When monoclinic SnSiS3 [P21/c, monoclinic] is calculated with r2SCAN+rVV10, the phonon cut-off frequency ν_max is 614 cm-1, the ωLO,max at Γ is 613 cm-1, the average phonon frequency ⟨ω⟩ is 241 cm-1, the TD derived from the average phonon frequency is 463 K, the largest gap in the vibrational density of states (VDOS) is 91 cm-1 and the zero-point energy is 44.8 meV atom⁻¹. We ran r²SCAN on trigonal Ba6Ru3O14 [P3, trigonal] (remark: may be too low, without LO-TO splitting) and found that its phonon cut-off frequency ν_max is 805 cm-1. We ran r²SCAN on triclinic IrP2O7 [P-1, triclinic] and found that its phonon cut-off frequency ν_max is 1218 cm-1, its ωLO,max at Γ is 1211 cm-1, its average phonon frequency ⟨ω⟩ is 522 cm-1, its TD derived from the average phonon frequency is 1002 K, its largest gap in the vibrational density of states (VDOS) is 125 cm-1 and its zero-point energy is 97.1 meV atom⁻¹. When MgFe3Cr8O16 [P-4m2] is calculated with r2SCAN+U, the phonon cut-off frequency ν_max is 695 cm-1, the ωLO,max at Γ is 691 cm-1, the average phonon frequency ⟨ω⟩ is 401 cm-1, the TD derived from the average phonon frequency is 770 K, the largest gap in the vibrational density of states (VDOS) is 9 cm-1 and the zero-point energy is 74.6 meV atom⁻¹. Experimentally, MgS (NaCl type, Fm-3m) has a zone-centre LO phonon of 430 cm⁻¹. When MgS [F-43m] is calculated with r²SCAN, the phonon cut-off frequency ν_max is 433 cm-1, the ωLO,max at Γ is 433 cm-1, the average phonon frequency ⟨ω⟩ is 249 cm-1, the TD derived from the average phonon frequency is 479 K, the largest gap in the vibrational density of states (VDOS) is 22 cm-1 and the zero-point energy is 46.4 meV atom⁻¹. We ran r2SCAN+U on cubic Rb2NaFeF6 [Fm-3m, cubic] and found that its phonon cut-off frequency ν_max is 531 cm-1, its ωLO,max at Γ is 530 cm-1, its average phonon frequency ⟨ω⟩ is 222 cm-1, its TD derived from the average phonon frequency is 425 K, its largest gap in the vibrational density of states (VDOS) is 54 cm-1 and its zero-point energy is 41.2 meV atom⁻¹. When AgAlO2 [Pna21] is calculated with r²SCAN, the phonon cut-off frequency ν_max is 911 cm-1, the ωLO,max at Γ is 911 cm-1, the average phonon frequency ⟨ω⟩ is 368 cm-1, the TD derived from the average phonon frequency is 705 K, the largest gap in the vibrational density of states (VDOS) is 156 cm-1 and the zero-point energy is 68.3 meV atom⁻¹. When WC-type MoN [P-6m2] is calculated with r²SCAN, the phonon cut-off frequency ν_max is 583 cm-1, the average phonon frequency ⟨ω⟩ is 323 cm-1, the TD derived from the average phonon frequency is 620 K, the largest gap in the vibrational density of states (VDOS) is 0 cm-1, the zero-point energy is 60.1 meV atom⁻¹ and the specific heat at constant volume at 298 K is 0.365 J g⁻¹ K⁻¹. We ran r2SCAN+rVV10 on CsSnSe3 [P-1] and found that its phonon cut-off frequency ν_max is 258 cm-1, its ωLO,max at Γ is 258 cm-1, its average phonon frequency ⟨ω⟩ is 115 cm-1, its TD derived from the average phonon frequency is 221 K, its largest gap in the vibrational density of states (VDOS) is 20 cm-1 and its zero-point energy is 21.4 meV atom⁻¹. When rhombohedral Gd6WO12 [R-3, rhombohedral] is calculated with r²SCAN, the phonon cut-off frequency ν_max is 786 cm-1, the average phonon frequency ⟨ω⟩ is 311 cm-1, the TD derived from the average phonon frequency is 597 K, the largest gap in the vibrational density of states (VDOS) is 111 cm-1, the zero-point energy is 57.9 meV atom⁻¹ and the specific heat at constant volume at 298 K is 0.290 J g⁻¹ K⁻¹. When NaCl-type HoBi is calculated with r2SCAN+rVV10, the phonon cut-off frequency ν_max is 137 cm-1, the average phonon frequency ⟨ω⟩ is 92 cm-1, the TD derived from the average phonon frequency is 176 K, the largest gap in the vibrational density of states (VDOS) is 0 cm-1, the zero-point energy is 17.0 meV atom⁻¹ and the specific heat at constant volume at 298 K is 0.131 J g⁻¹ K⁻¹. We ran r2SCAN+U on tetragonal BiCrSbO6 [P42nm, tetragonal] (remark: may be too low, without LO-TO splitting) and found that its phonon cut-off frequency ν_max is 716 cm-1. We ran r2SCAN+U on orthorhombic Mg14ZnFeO16 [Pmmm, orthorhombic] and found that its phonon cut-off frequency ν_max is 691 cm-1, its ωLO,max at Γ is 685 cm-1, its average phonon frequency ⟨ω⟩ is 383 cm-1, its TD derived from the average phonon frequency is 735 K, its largest gap in the vibrational density of states (VDOS) is 0 cm-1 and its zero-point energy is 71.3 meV atom⁻¹. When tetragonal InAlSb2 [I-42d, tetragonal] is calculated with r2SCAN+rVV10, the phonon cut-off frequency ν_max is 320 cm-1, the ωLO,max at Γ is 320 cm-1, the average phonon frequency ⟨ω⟩ is 159 cm-1, the TD derived from the average phonon frequency is 304 K, the largest gap in the vibrational density of states (VDOS) is 109 cm-1 and the zero-point energy is 29.5 meV atom⁻¹. When monoclinic Cd2Br3F [C2/m, monoclinic] is calculated with r2SCAN+rVV10, the phonon cut-off frequency ν_max is 337 cm-1, the ωLO,max at Γ is 337 cm-1, the average phonon frequency ⟨ω⟩ is 130 cm-1, the TD derived from the average phonon frequency is 250 K, the largest gap in the vibrational density of states (VDOS) is 30 cm-1 and the zero-point energy is 24.2 meV atom⁻¹. We ran r²SCAN on cubic SrLa2O4 [Fd-3m, cubic] and found that its phonon cut-off frequency ν_max is 502 cm-1, its ωLO,max at Γ is 502 cm-1, its average phonon frequency ⟨ω⟩ is 240 cm-1, its TD derived from the average phonon frequency is 460 K, its largest gap in the vibrational density of states (VDOS) is 55 cm-1 and its zero-point energy is 44.6 meV atom⁻¹. When A-site-ordered perovskite DyCu3Fe4O12 is calculated with r2SCAN+U, the phonon cut-off frequency ν_max is 643 cm-1, the ωLO,max at Γ is 611 cm-1, the average phonon frequency ⟨ω⟩ is 362 cm-1, the TD derived from the average phonon frequency is 694 K, the largest gap in the vibrational density of states (VDOS) is 19 cm-1 and the zero-point energy is 67.3 meV atom⁻¹. We ran r²SCAN on monoclinic Ca2Pd3O8 [C2/m, monoclinic] and found that its phonon cut-off frequency ν_max is 666 cm-1, its ωLO,max at Γ is 666 cm-1, its average phonon frequency ⟨ω⟩ is 378 cm-1, its TD derived from the average phonon frequency is 725 K, its largest gap in the vibrational density of states (VDOS) is 18 cm-1 and its zero-point energy is 70.3 meV atom⁻¹. When Cu2MoS4 [P-42m] is calculated with r2SCAN+rVV10, the phonon cut-off frequency ν_max is 471 cm-1, the ωLO,max at Γ is 471 cm-1, the average phonon frequency ⟨ω⟩ is 232 cm-1, the TD derived from the average phonon frequency is 444 K, the largest gap in the vibrational density of states (VDOS) is 136 cm-1 and the zero-point energy is 43.1 meV atom⁻¹. When Nb2CS MAX phase [P63/mmc] is calculated with r²SCAN, the phonon cut-off frequency ν_max is 646 cm-1, the average phonon frequency ⟨ω⟩ is 296 cm-1, the TD derived from the average phonon frequency is 567 K, the largest gap in the vibrational density of states (VDOS) is 141 cm-1, the zero-point energy is 55.0 meV atom⁻¹ and the specific heat at constant volume at 298 K is 0.357 J g⁻¹ K⁻¹. When orthorhombic BaY2O4 [Pnma, orthorhombic] is calculated with r²SCAN, the phonon cut-off frequency ν_max is 583 cm-1, the ωLO,max at Γ is 583 cm-1, the average phonon frequency ⟨ω⟩ is 275 cm-1, the TD derived from the average phonon frequency is 527 K, the largest gap in the vibrational density of states (VDOS) is 23 cm-1 and the zero-point energy is 51.1 meV atom⁻¹. When HgZn2Se3 [Cc] is calculated with r2SCAN+rVV10, the phonon cut-off frequency ν_max is 241 cm-1, the ωLO,max at Γ is 241 cm-1, the average phonon frequency ⟨ω⟩ is 138 cm-1, the TD derived from the average phonon frequency is 264 K, the largest gap in the vibrational density of states (VDOS) is 0 cm-1 and the zero-point energy is 25.6 meV atom⁻¹. When MgCrN2 [P63/mmc] is calculated with r²SCAN, the phonon cut-off frequency ν_max is 807 cm-1, the average phonon frequency ⟨ω⟩ is 473 cm-1, the TD derived from the average phonon frequency is 908 K, the largest gap in the vibrational density of states (VDOS) is 14 cm-1, the zero-point energy is 88.0 meV atom⁻¹ and the specific heat at constant volume at 298 K is 0.628 J g⁻¹ K⁻¹. When rhombohedral MgCoFe4O8 [R3m, rhombohedral] is calculated with r2SCAN+U, the phonon cut-off frequency ν_max is 686 cm-1, the ωLO,max at Γ is 680 cm-1, the average phonon frequency ⟨ω⟩ is 366 cm-1, the TD derived from the average phonon frequency is 701 K, the largest gap in the vibrational density of states (VDOS) is 0 cm-1 and the zero-point energy is 68.0 meV atom⁻¹.